Computed values

quartz (silica) (space group P3_221, #154), C–O complex (C_Si–O_i), charge 0, C1 symmetry, local vibrational mode: the 2nd highest of 5, in a phonon gap; HSE06 at r2SCAN's lattice (remark: its lab check passed, but had no case like this); harmonic wavenumber: 1061 cm-1
clean Ru(0001) surface, band of the antisymmetric deformation of CH3 bonded to Si (mixed with the antisymmetric deformation of CH3 bonded to Ru and Si; 2 modes per cell) at the reacting site before the step Cl* + SiMe3* → SiMe3Cl (earlier: SiMe3Cl dissociates at its bond to Cl), 1.0 nm² cell; GGA-PBEsol (remark: such values missed their lab check in r2SCAN+rVV10); harmonic wavenumber (intensity-weighted mean): 1372 cm-1
beta-silicon nitride (space group P6_3/m, #176), B–C complex (B_Si–C_N), charge +2, C1 symmetry, local vibrational mode: the highest of 3, mainly a stretch of N-C; RPBE at r2SCAN's lattice; harmonic wavenumber: 1245 cm-1
H-covered 3C-SiC(001)-2×1, band of the bend of SiH bonded to two C and Si (the lower in wavenumber of 2 such; one mode per cell) at the reacting site before the step CH3(g) + H* → CH4(g) (at a surface Si atom), 1.5 nm² cell; GGA-PBEsol (remark: less sure, as it couples to atoms that were held); harmonic wavenumber: 616 cm-1